First-principles data

compound; symmetry; case; theory; remark; result
clean Si(100)-p(2×2) with buckled dimers; -; "Hf atom (in C9H24HfN3; bonded to 3 N, and to Si of the surface) of the adsorbed product of the step Hf(NEtMe)4 → Hf(NEtMe)3* + NEtMe*, coverage 0.85 per nm²"; r2SCAN on r2SCAN+rVV10 geometries; "the product may have lower forms; less sure, as electrons probably drifted into a level that the hole pulls down"; "Hf Bader charge (core-hole state, incl. hole charge) 1.86 e; increase in the adsorbate's Bader electron population with the core hole (an overestimate of the charge transfer) 0.67"
orthorhombic CaAg2; Imma; r2SCAN structure, axes a < b < c; r2SCAN with spin–orbit coupling + Boltzmann transport with a constant relaxation time; the same calculation in r2SCAN missed its lab check on Hall coefficients for a constant mean free path; "low-field ordinary Hall constant at 295 K for a field applied along the a direction (positive if hole-like) -4.72 ×10⁻¹⁰ m³/C; initial slope dρ_H/dB of the ordinary Hall resistivity for B ∥ b at 295 K (negative if electron-like) -1.90 ×10⁻¹⁰ m³/C; low-field ordinary RH (295 K, H ∥ c) -1.83 ×10⁻¹⁰ m³/C; ordinary RH at 295 K (low-field limit, directional average, negative if electron-like) -2.82 ×10⁻¹⁰ m³/C"
ion-pair process e⁻ + Ir(CO)3(NO) → [Ir(CO)3]⁻ + [NO]⁺ + e⁻ (gas phase); -; -; PBE0-D3(BJ)//ωB97X-D3(BJ); not checked against measurements; thermodynamic threshold energy at 0 K 9.02 eV
a-SiC:H with 42 at.% H (modeled as Si40C44H60); -; one Ar atom, at one cell's lowest site, centred 2.85 Å from the nearest atom of the undisturbed glass, closest contact Ar to H 2.86 Å, at rest; r2SCAN+rVV10; the glass is a bond-switching model; "highest harmonic frequency of the guest (host atoms fixed) 60 cm^-1; harmonic vibrational frequency of the guest's 2nd highest mode with the glass atoms frozen 50 cm^-1; 3rd highest harmonic frequency of the guest (host atoms fixed) 30 cm^-1"
the gas-phase dissociative electron attachment e⁻ + MoCl3(OtBu) → MoCl2(OtBu)⁻ + Cl; -; -; ωB97M-V//ωB97X-D3(BJ); not checked against measurements; thermodynamic threshold energy at 0 K 1.68 eV
amorphous In-Zn mixed oxide with a molar In-to-Zn ratio of 5:1; -; "O atom (bonded to 3 In; 3.63 Å from the defect) at an O vacancy (charge +2; the missing O was bonded to 3 In and 1 Zn; nearest metals Zn at 2.5 Å, In at 2.6 Å, In at 2.7 Å, In at 2.7 Å and In at 3.0 Å)"; HSE06 on r2SCAN geometries; "such values missed their lab check; a learned potential made the glass"; oxygen-17 quadrupolar coupling C_Q 5.72 MHz
orthorhombic Rh2Si(100) surface; Pnma; outer planes as cut: Rh/Rh/Si/Si at depths of 0.0/0.7/1.1/1.4 Å, axes: 5.5 × 3.9 × 7.4 Å; RPBE//rev-vdW-DF2; not checked against measurements; surface energy γ 1.90 J/m2
the gas-phase ligand exchange MoOCl3 + AlH3 → MoH(O)Cl2 + AlH2Cl; -; -; ωB97X-D3(BJ); -; "R_Mo–Cl (reacting bond in reactant 1) 2.24 angstrom; Mayer bond order of the reacting Mo-Cl bond in the first reactant 1.09; Mo partial charge in the first reactant (Hirshfeld scheme) 0.76 e; R_Al–H (reacting bond in reactant 2) 1.59 angstrom; Mayer bond order of the second reactant's reacting aluminum–hydrogen bond 0.95; Hirshfeld charge on Al in the second reactant 0.49 e"
atomic H on the Si-terminated tetragonal WSi2(112) surface; -; the most weakly bound atom of an adsorbed layer of 9.7 H atoms/nm² (8 per cell), with the others left on the surface, most stable site; rev-vdW-DF2; -; "H height above the topmost atoms of the clean surface 0.55 angstrom; r(H–nearest W) 1.75 angstrom; r(H–nearest Si) 2.06 angstrom; d(H–H) to the nearest other atom of the adlayer 2.32 angstrom; Bader net atomic charge Q(H) -0.30 e"
amorphous InGaZnO4 with 6.9 OH per nm²; -; "reaction O-ZnEt* + H2O → O-Zn(OH)* + C2H6 (co-reactant's ligand exchange; following O-H* + ZnEt2 → O-ZnEt* + C2H6; the grafted Zn is bonded to two O of the surface), 1.16 nm² cell"; rev-vdW-DF2//r2SCAN+rVV10; "r2SCAN+rVV10 missed its lab check on barriers; one patch of a glass that a learned potential made; the barrier may be largely the molecule's release from another site"; "Ea from the adsorbed state 1.43 eV; ETS relative to separated reactants 0.59 eV; reverse activation energy from the adsorbed products 1.01 eV"
Pt in place of one Ir atom 3.8 Å below the Ir(100) surface; -; -; rev-vdW-DF2; the real surface reconstructs, unlike this one; "Pt height above the topmost atoms of the clean surface -3.76 angstrom; Pt displacement from the ideal lattice site 0.01 angstrom; r(Pt–nearest Ir) 2.75 angstrom; Bader net atomic charge Q(Pt) -0.16 e; maximum atomic displacement d_max in the host 0.02 angstrom"
one Ag atom on free-standing monolayer h-BN with a six-atom hole (one ring) whose 6 rim atoms each carry one H; -; -; RPBE on r2SCAN+rVV10 geometries; the same calculation in r2SCAN+rVV10 missed its lab check; "maximum binding energy over all sites, relative to the free atom (positive = bound) -0.19 eV; transition-state energy for penetration relative to the free atom 1.15 eV; energy at the global minimum site vs. adatom on the pristine sheet -0.04 eV; energy at the top of the pass-through path measured from the adatom state on the pristine monolayer 0.92 eV"
hexagonal tantalum mononitride; P-6m2; substrate-free layer, 0.73 nm thick, parallel to the (11-20) plane, 5 atomic layers; DFT-r2SCAN; "magnetic here, unlike the bulk, perhaps spuriously; functionals differ widely on its moments"; "maximum magnetic moment per atomic site 0.38 Bohr magnetons; algebraically smallest magnetic moment on any atom (largest moment defined as positive) -0.37 Bohr magnetons; summed site magnetic moments Σm_i per 10-atom cell 0.01 Bohr magnetons"
gaseous C2H5; -; name: ethyl radical; binary-encounter-Bethe (BEB) theory on Hartree-Fock orbitals with an ωB97M-V threshold; not checked against measurements; "electron-impact TICS at 10 eV 0.161 Å²; electron-impact TICS at 12 eV 0.358 Å²; electron-impact TICS at 15 eV 0.715 Å²; electron-impact TICS at 20 eV 1.95 Å²; electron-impact TICS at 30 eV 3.85 Å²; electron-impact TICS at 50 eV 5.43 Å²"
gaseous AlH2Ph; -; name: dihydrido(phenyl)aluminium; ωB97X-D3(BJ); -; "centre-to-ligand Al–H distance 1.588 angstrom; centre-to-ligand Al–C distance 1.938 angstrom; C–Al–H angle 119 degrees; H-Al-H bond angle 121 degrees"
m-hafnium dioxide; -; F_O–V_O complex, charge -2, spin 1/2, on the O site with 4 Hf at a mean 2.20 Å and the O site with 3 Hf at a mean 2.08 Å, about C1 symmetry, nucleus: Hf with 6 O at 2.06 to 2.27 Å, 3.3 Å from the atom with the most spin; DFT-HSE06; "hardly checked against measurements for such a metal; the orbital term is left out, and may be large; the isotropic part lacks core polarization"; "¹⁷⁷Hf principal hyperfine coupling constant (smallest in magnitude) -15.1 MHz; principal component of A(¹⁷⁷Hf) with the second-largest magnitude -18.0 MHz; principal component of A(¹⁷⁷Hf) with the largest absolute value -25.5 MHz"